Simulation summary

Compound; System; Method; Remark; Result
aqueous cleavage of the Ge-Si bond of Ge(OH)2-Si on an edge of a ten-atom cage cut from silicon and capped with H, as on a (100) face, with Si elsewhere (a cluster model of SiGe) by HF; associative pathway, 3 additional explicit waters, etchant concentration 1 mol/L; ωB97M-V/SMD//B3LYP-D4; "this method missed its lab check; ωB97M-V's barriers for Ge and SiGe are far above those from measured etch rates"; "Gibbs energy of activation at 25 °C taken as the largest increase from the reactants or any preceding minimum 128.7 kJ/mol; log10(k_Eyring/s⁻¹) per bond at 25 °C with 1 mol/L etchant -9.7; per-bond log_10(k_TST/L mol⁻¹ s⁻¹) at 25 °C in the dilute limit -9.7"
aqueous Si(OH)2F-OSiH3 + HF reaction (Si–O cleavage, SiO2 cluster model); 4 additional explicit waters, etchant concentration 1 mol/L, associative mechanism, alternative to the lowest-energy path located; ωB97M-V/SMD//B3LYP-D4; this method missed its lab check; Gibbs energy of activation at 25 °C taken as the largest increase from the reactants or any preceding minimum 41.8 kJ/mol
aq. ClO⁻ oxidation of SiH2(OH)-SiH3 (Si-Si bond, Si cluster model); +3 explicit H2O, 1 M etchant, 1-step oxidation; DLPNO-CCSD(T)/CBS//B3LYP-D4 plus ωB97M-V/SMD solvation; "this method missed its lab check; only the oxidant's O transfer was searched, and its Cl transfer may be much faster"; "Gibbs energy of activation at 25 °C taken as the largest increase from the reactants or any preceding minimum 41.6 kJ/mol; log10(k_Eyring/s⁻¹) per bond at 25 °C with 1 mol/L etchant 5.5"
aqueous-phase Si–O bond cleavage by H2O in a Si(CH3)(OH)2-OSiH3 cluster model of low-k organosilicate glass; associative route in pure H₂O, 2 explicit waters in addition to the reactants; PBE0-D3(BJ)/SMD//B3LYP-D4; this method missed its lab check; "Gibbs energy of activation at 25 °C taken as the largest increase from the reactants or any preceding minimum 109.5 kJ/mol; log10 of the Eyring rate constant per bond (s⁻¹) in pure water at 25 °C -6.4"
aqueous-phase acidic Si–F hydrolysis with H3O⁺ in a Si(SiH3)3–F cluster representing silicon after halogen etching; explicit solvation by 4 further H2O, 1 mol dm⁻³ etchant, direct mechanism involving no adduct, as an alternative to the lowest route found; r²SCAN-D4/SMD//B3LYP-D4; "this method missed its lab check; probably too high, as the hydronium must stay beside the bond"; Gibbs energy of activation at 25 °C taken as the largest increase from the reactants or any preceding minimum 72.2 kJ/mol
Si-Si bond-breaking attack of OH⁻(aq) on the SiH(SiH3)2-SiH3 cluster model of silicon; associative pathway, 2 additional explicit waters, etchant concentration 1 mol/L; r²SCAN-D4/SMD//B3LYP-D4; this method missed its lab check; "Gibbs energy of activation at 25 °C taken as the largest increase from the reactants or any preceding minimum 52.2 kJ/mol; log10(k_Eyring/s⁻¹) per bond at 25 °C with 1 mol/L etchant 3.6"
the aqueous cleavage of the Si-O bond of Si(OH)F2-OSiH3 (a cluster model of SiO2) by water; 6 further explicit waters, in pure water, an alternative to the lowest path found, associative path; ωB97M-V/C-PCM//B3LYP-D4; this method missed its lab check; Gibbs energy of activation at 25 °C taken as the largest increase from the reactants or any preceding minimum 44.9 kJ/mol
the aqueous cleavage of the Si-N bond of Si(NH2)(OH)2-NH2 (a cluster model of silicon nitride) by HO2⁻ (keeping its O-O bond); 3 further explicit waters, etchant at 1 mol/L, an alternative to the lowest path found, associative path; ωB97M-V/C-PCM//B3LYP-D4; "this method missed its lab check; ωB97M-V's Si-N barriers are far below those from measured etch rates"; Gibbs energy of activation at 25 °C taken as the largest increase from the reactants or any preceding minimum 48.1 kJ/mol
HCl-mediated splitting of the Zr–O bond in the Zr(OSiH3)2(OH)-OSiH3 cluster model of zirconium silicate in aqueous media; explicit solvation by 3 further H2O, 1 mol/L etchant with its constituents already together, a pathway other than the lowest identified, initiated by coordination of the new group to the metal; r²SCAN-D4/SMD//B3LYP-D4; "this method missed its lab check; the metal has fewer neighbors than in many solids, so may react far more easily than its film; the metal may hold too few waters; ωB97M-V's barriers on metals are below measured ones; forms with a further bridge, which can be much lower, were left out"; Gibbs energy of activation at 25 °C taken as the largest increase from the reactants or any preceding minimum 94.9 kJ/mol
F⁻/NH4⁺ attack on the Si–O bond of Si(NH2)3–OSiH3 (SiON cluster model) in water; 3 additional explicit water molecules, 1 M preassociated etchant, associative pathway; r²SCAN-D4/SMD//B3LYP-D4; "this method missed its lab check; probably overstates the barrier, as another protonated group would leave first"; "Gibbs energy of activation at 25 °C taken as the largest increase from the reactants or any preceding minimum on or off the reaction path 70.4 kJ/mol; log10 of the reaction rate per bond in 1/s from the Eyring equation at 25 °C with the preassociated etchant complex at 1 M 0.5"
splitting of the silicon–nitrogen bond of SiF2-NH in the SiF2NH(SiH2NH) ring, a molecular model of silicon nitride, on reaction with HF2⁻ in water; 3 additional explicit waters, etchant concentration 1 mol/L, associative mechanism, alternative to the lowest-energy path located; PBE0-D3(BJ)/SMD//B3LYP-D4; "this method missed its lab check; ωB97M-V's Si-N barriers are far below those from measured etch rates"; Gibbs energy of activation at 25 °C taken as the largest increase from the reactants or any preceding minimum 31.6 kJ/mol
Si-Si bond-breaking attack of OH⁻(aq) on the Si(SiH3)F2-SiH3 cluster model of silicon; 4 additional explicit waters, etchant concentration 1 mol/L, associative mechanism, alternative to the lowest-energy path located; ωB97M-V/C-PCM//B3LYP-D4; this method missed its lab check; Gibbs energy of activation at 25 °C taken as the largest increase from the reactants or any preceding minimum 41.6 kJ/mol
aqueous-phase Si–O bond cleavage by H2O in a Si(CH3)3-OH cluster model of low-k organosilicate glass; 3 additional explicit water molecules, pure water, direct pathway without an adduct; DLPNO-CCSD(T)/CBS//B3LYP-D4 plus ωB97M-V/SMD solvation; this method missed its lab check; "Gibbs energy of activation at 25 °C taken as the largest increase from the reactants or any preceding minimum 170.8 kJ/mol; log10 of the Eyring rate constant per bond (s⁻¹) in pure water at 25 °C -17.1"
NH3-facilitated reaction of water with Si(SiH3)2F-SiH3 (a silicon cluster model) that breaks the Si–Si bond in aqueous solution; 3 additional explicit waters, etchant concentration 1 mol/L, associative mechanism, alternative to the lowest-energy path located; ωB97M-V/C-PCM//B3LYP-D4; this method missed its lab check; Gibbs energy of activation at 25 °C taken as the largest increase from the reactants or any preceding minimum 60.8 kJ/mol
the aqueous cleavage of the Si-O bond of Si(OH)2F-OSi(OH)3 (a cluster model of SiO2) by F⁻; 1 further explicit water, etchant at 1 mol/L, associative path; r²SCAN-D4/SMD//B3LYP-D4; "this method missed its lab check; with so few waters the barrier may be far off"; "Gibbs energy of activation at 25 °C taken as the largest increase from the reactants or any preceding minimum 61.8 kJ/mol; log10(k_Eyring/s⁻¹) per bond at 25 °C with 1 mol/L etchant 2.0"
the aqueous cleavage of the B-O bond of BF2-OSi(OH)3 (a cluster model of borosilicate glass) by F⁻ with NH4⁺; 3 further explicit waters, etchant at 1 mol/L, its parts already together, associative path; ωB97M-V/C-PCM//B3LYP-D4; this method missed its lab check; "Gibbs energy of activation at 25 °C taken as the largest increase from the reactants or any preceding minimum on or off the reaction path 107.2 kJ/mol; log10 of the reaction rate per bond in 1/s from the Eyring equation at 25 °C with the preassociated etchant complex at 1 M -6.0"
aqueous cleavage of the Hf-O bond in Hf(OH)3-OY(OH)2(H2O) (cluster model of doped or mixed HfO2) by H2O2 with its O-O bond intact; with 3 more explicit water molecules and 1 mol dm⁻³ etchant, entering group attaches to the metal first, not the most favourable route found; PBE0-D3(BJ)/SMD//B3LYP-D4; "this method missed its lab check; the metal has fewer neighbors than in many solids, so may react far more easily than its film; the metal may hold too few waters; ωB97M-V's barriers on metals are below measured ones; forms with a further bridge, which can be much lower, were left out"; Gibbs energy of activation at 25 °C taken as the largest increase from the reactants or any preceding minimum 59.0 kJ/mol
SiF2NH(SiH2NH)3 ring (cluster model of silicon nitride) + F⁻ in water, cleavage of the Si-N bond of SiF2-NH; associative pathway, 3 additional explicit waters, etchant concentration 1 mol/L; ωB97M-V/SMD//B3LYP-D4; "this method missed its lab check; ωB97M-V's Si-N barriers are far below those from measured etch rates"; "Gibbs energy of activation at 25 °C taken as the largest increase from the reactants or any preceding minimum on or off the reaction path 64.3 kJ/mol; log10(k_Eyring/s⁻¹) per bond at 25 °C with 1 mol/L etchant 1.5; per-bond log_10(k_TST/L mol⁻¹ s⁻¹) at 25 °C in the dilute limit 3.7"
the aqueous cleavage of the Si-O bond of Si(CH3)2-O in the ring Si(CH3)2O(SiH2O)3 (a cluster model of a low-k organosilicate) by HF2⁻; 3 further explicit waters, etchant at 1 mol/L, associative path; ωB97M-V/C-PCM//B3LYP-D4; this method missed its lab check; "Gibbs energy of activation at 25 °C taken as the largest increase from the reactants or any preceding minimum 79.5 kJ/mol; log10(k_Eyring/s⁻¹) per bond at 25 °C with 1 mol/L etchant -1.1"
Ge-Si bond oxidation in SiGe (modeled as a GeH2F-SiH3 cluster) by peracetic acid (PAA) in aqueous solution; with 3 extra water molecules treated explicitly, 1 mol L⁻¹ etchant, oxidation via a multistep mechanism; r²SCAN-D4/SMD//B3LYP-D4; "this method missed its lab check; ωB97M-V's barriers for Ge and SiGe are far above those from measured etch rates"; "Gibbs energy of activation at 25 °C taken as the largest increase from the reactants or any preceding minimum 77.4 kJ/mol; log10(k_Eyring/s⁻¹) per bond at 25 °C with 1 mol/L etchant -0.8"
cleavage of the W–O bond by aqueous Cl⁻ in the WO2(OH)-OWO2OH cluster model of WO3; with 3 more explicit water molecules and 1 mol dm⁻³ etchant, entering group attaches to the metal first, not the most favourable route found; r²SCAN-D4/SMD//B3LYP-D4; "this method missed its lab check; the metal has fewer neighbors than in many solids, so may react far more easily than its film; the metal may hold too few waters; ωB97M-V's barriers on metals are below measured ones; forms with a further bridge, which can be much lower, were left out"; Gibbs energy of activation at 25 °C taken as the largest increase from the reactants or any preceding minimum 46.5 kJ/mol
aqueous SiF3-N(CH3)2 + HF reaction (Si–N cleavage, SiCN cluster model); 3 additional explicit waters, etchant concentration 1 mol/L, associative mechanism, alternative to the lowest-energy path located; DLPNO-CCSD(T)/CBS//B3LYP-D4 plus ωB97M-V/SMD solvation; "this method missed its lab check; rough, as a constrained structure stands in for a saddle; ωB97M-V's Si-N barriers are far below those from measured etch rates"; Gibbs energy of activation at 25 °C taken as the largest increase from the reactants or any preceding minimum 63.4 kJ/mol
aqueous oxidation of the Ge-Ge bond of GeH3-GeH3 (a cluster model of germanium) by H2SO5; microsolvated by 3 additional waters, 1 M etchant with its components preassociated, oxidation in a single step; PBE0-D3(BJ)/SMD//B3LYP-D4; "this method missed its lab check; B3LYP-D4 and ωB97M-V disagree, so the saddle may be misplaced; ωB97M-V's barriers for Ge and SiGe are far above those from measured etch rates"; "Gibbs energy of activation at 25 °C taken as the largest increase from the reactants or any preceding minimum 123.3 kJ/mol; log10 of the reaction rate per bond in 1/s from the Eyring equation at 25 °C with the preassociated etchant complex at 1 M -8.8"
Si nitride Si-N bond cleavage by H2F3⁻ (Si(NH2)(OH)2-NHSiH3 cluster, aqueous phase); associative pathway, 3 additional explicit waters, etchant concentration 1 mol/L; LC-ωPBE-D3(BJ)/SMD//B3LYP-D4; "this method missed its lab check; probably overstates the barrier, as another protonated group would leave first; ωB97M-V's Si-N barriers are far below those from measured etch rates"; "Gibbs energy of activation at 25 °C taken as the largest increase from the reactants or any preceding minimum 39.1 kJ/mol; log10(k_Eyring/s⁻¹) per bond at 25 °C with 1 mol/L etchant 5.9"
aqueous oxidation of the Si-Si bond of Si(OH)-Si at a corner of a ten-atom cage cut from silicon and capped with H, as on a (111) face (a cluster model of silicon) by peracetic acid with HF; 3 extra waters included explicitly, relative to the preassociated etchant at 1 M, multistep oxidation path; PBE0-D3(BJ)/SMD//B3LYP-D4; this method missed its lab check; "Gibbs energy of activation at 25 °C taken as the largest increase from the reactants or any preceding minimum 76.9 kJ/mol; log10 of the reaction rate per bond in 1/s from the Eyring equation at 25 °C with the preassociated etchant complex at 1 M -0.7"
wet-etch step in which HF and H3O⁺ in water jointly break the Si-O bond of the SiGe cluster model SiH2(GeH3)-OH; 3 additional explicit water molecules, 1 M preassociated etchant, associative pathway; ωB97M-V/C-PCM//B3LYP-D4; this method missed its lab check; "Gibbs energy of activation at 25 °C taken as the largest increase from the reactants or any preceding minimum 53.1 kJ/mol; log10 of the reaction rate per bond in 1/s from the Eyring equation at 25 °C with the preassociated etchant complex at 1 M 3.5"
Si nitride Si-N scission by HF (SiF3-N(SiH3)2 cluster, aqueous phase); 6 additional explicit waters, etchant concentration 1 mol/L, associative mechanism, alternative to the lowest-energy path located; ωB97M-V/C-PCM//B3LYP-D4; "this method missed its lab check; rough, as a constrained structure stands in for a saddle; ωB97M-V's Si-N barriers are far below those from measured etch rates"; Gibbs energy of activation at 25 °C taken as the largest increase from the reactants or any preceding minimum 36.0 kJ/mol
H2F3⁻ pathway for Si–N cleavage of the SiO_xN_y model cluster Si(OSiH3)(NH2)2-NHSiH3 in water; associative pathway, 3 additional explicit waters, etchant concentration 1 mol/L; ωB97M-V/SMD//B3LYP-D4; "this method missed its lab check; probably overstates the barrier, as another protonated group would leave first; ωB97M-V's Si-N barriers are far below those from measured etch rates"; "Gibbs energy of activation at 25 °C taken as the largest increase from the reactants or any preceding minimum 57.5 kJ/mol; log10(k_Eyring/s⁻¹) per bond at 25 °C with 1 mol/L etchant 2.7"
Si–N scission in SiCN by F⁻(aq) with NH4⁺(aq) (cluster model: Si(CH3)(OH)2-NHSiH3); 3 additional explicit water molecules, 1 M preassociated etchant, associative pathway; ωB97M-V/C-PCM//B3LYP-D4; "this method missed its lab check; ωB97M-V's Si-N barriers are far below those from measured etch rates"; "Gibbs energy of activation at 25 °C taken as the largest increase from the reactants or any preceding minimum 63.4 kJ/mol; log10 of the reaction rate per bond in 1/s from the Eyring equation at 25 °C with the preassociated etchant complex at 1 M 1.7"
aqueous oxidation of the SiHF-Si back bond at an edge site of an H-capped Si10 cluster modelling silicon (100), by H2O2 with HF; 3 extra explicit water molecules, etchant 1 M with components pre-complexed, non-lowest alternative, concerted one-step oxidation; PBE0-D3(BJ)/SMD//B3LYP-D4; this method missed its lab check; Gibbs energy of activation at 25 °C taken as the largest increase from the reactants or any preceding minimum 85.5 kJ/mol
wet hydrolysis step breaking the Si–C bond of SiF3–C2H5, a low-k film cluster model with or without prior plasma exposure; associative route in pure H₂O, 3 explicit waters in addition to the reactants; LC-ωPBE-D3(BJ)/SMD//B3LYP-D4; this method missed its lab check; "Gibbs energy of activation at 25 °C taken as the largest increase from the reactants or any preceding minimum 145.1 kJ/mol; log10 of the Eyring rate constant per bond (s⁻¹) in pure water at 25 °C -12.6"
H3O⁺-assisted Ge–O cleavage by aqueous HF in Ge(OH)F2-OSiH3 (a cluster model of oxidized SiGe); 3 additional explicit water molecules, 1 M preassociated etchant, associative pathway; r²SCAN-D4/SMD//B3LYP-D4; this method missed its lab check; "Gibbs energy of activation at 25 °C taken as the largest increase from the reactants or any preceding minimum 43.3 kJ/mol; log10 of the reaction rate per bond in 1/s from the Eyring equation at 25 °C with the preassociated etchant complex at 1 M 5.2"